First-principles data

Task: estimate the r²SCAN+rVV10 result for PtNiTe2 (space group R3m, rhombohedral) (biaxially strained by +0.75% in the (0001) plane).
Answer: density of electronic states g(E) within roughly 0.2 eV on either side of the Fermi level 0.494 states/eV per atom and mean magnitude of the group velocity on the Fermi surface 7.312 10⁵ m/s

Task: estimate the DFT-PBEsol result for PdCo2Si6 (space group Immm, orthorhombic).
Answer: density of electronic states g(E) within roughly 0.2 eV on either side of the Fermi level 0.294 states/eV per atom

Q: What does DFT-r2SCAN give for CsLaTi2Te6 (space group P-6m2, hexagonal)?
A: The density of electronic states g(E) within roughly 0.2 eV on either side of the Fermi level is 0.472 states/eV per atom.

Q: What does DFT-r2SCAN give for PtAu (space group R-3m)?
A: The density of electronic states g(E) within roughly 0.2 eV on either side of the Fermi level is 0.519 states/eV per atom and the mean magnitude of the group velocity on the Fermi surface is 7.029 10⁵ m/s.

Q: What does GFN1-xTB (tight binding) give for SnSi4C3Ge2 (space group P3m1, trigonal)?
A: The density of electronic states g(E) within roughly 0.2 eV on either side of the Fermi level is 0.163 states/eV per atom.

Q: What does DFT-r2SCAN give for an atomically thin sheet of WZrS4 (fixed WMoS4 cell)?
A: The density of electronic states g(E) within roughly 0.2 eV on either side of the Fermi level is 0.489 states/eV per atom.

Q: What does PBE+rVV10L give for ordered Zr0.5Ti0.5Si2 (space group F222, orthorhombic)?
A: The density of electronic states g(E) within roughly 0.2 eV on either side of the Fermi level is 0.350 states/eV per atom.

Task: estimate the DFT (LDA) result for MoCu (space group R-3m, rhombohedral).
Answer: density of electronic states g(E) within roughly 0.2 eV on either side of the Fermi level 0.722 states/eV per atom and mean magnitude of the group velocity on the Fermi surface 5.858 10⁵ m/s

Q: What does DFT-PBE give for Co3CuTe4 (space group P2/m, monoclinic)?
A: The density of electronic states g(E) within roughly 0.2 eV on either side of the Fermi level is 0.747 states/eV per atom, the spin polarisation near the Fermi level is -24.18 % and the highest spin magnetic moment among all atomic sites is 0.660 μ_B.

Task: estimate the r²SCAN+rVV10 result for Ta4MoC5 (space group R-3m, rhombohedral).
Answer: density of electronic states g(E) within roughly 0.2 eV on either side of the Fermi level 0.350 states/eV per atom

Q: What does DFT-PBEsol give for Li2PtGa (space group F-43m, cubic)?
A: The density of electronic states g(E) within roughly 0.2 eV on either side of the Fermi level is 0.338 states/eV per atom, the mean magnitude of the group velocity on the Fermi surface is 8.710 10⁵ m/s, the Hill-averaged shear modulus GH is 35.88 GPa, the aggregate Young's modulus Y (VRH) is 95.24 GPa, the elastic tensor component C11 is 111.0 GPa and the elastic tensor component C12 is 82.30 GPa.

Task: estimate the PW91 result for ordered Mg0.75Zn0.25 (space group Pm-3m, cubic).
Answer: density of electronic states g(E) within roughly 0.2 eV on either side of the Fermi level 0.410 states/eV per atom and mean magnitude of the group velocity on the Fermi surface 10.83 10⁵ m/s

Q: What does DFT-PBEsol give for TiMoH (space group Amm2, orthorhombic)?
A: The density of electronic states g(E) within roughly 0.2 eV on either side of the Fermi level is 0.666 states/eV per atom and the mean magnitude of the group velocity on the Fermi surface is 4.080 10⁵ m/s.

Q: What does DFT (LDA) give for an atomically thin sheet of MnFeSSe (-2.4% in-plane uniaxial strain perpendicular to the shortest lattice vector) (remark: doubtful)?
A: The density of electronic states g(E) within roughly 0.2 eV on either side of the Fermi level is 0.725 states/eV per atom, the spin polarisation near the Fermi level is -36.59 % and the highest spin magnetic moment among all atomic sites is 1.761 μ_B.

Q: What does DFT (LDA) give for L12 AuCu3?
A: The density of electronic states g(E) within roughly 0.2 eV on either side of the Fermi level is 0.279 states/eV per atom and the mean magnitude of the group velocity on the Fermi surface is 8.582 10⁵ m/s.

Q: What does optB88-vdW give for NaLaRu2O6 (space group I-42m)?
A: The density of electronic states g(E) within roughly 0.2 eV on either side of the Fermi level is 0.604 states/eV per atom, the spin polarisation near the Fermi level is -25.46 % and the highest spin magnetic moment among all atomic sites is 1.160 μ_B.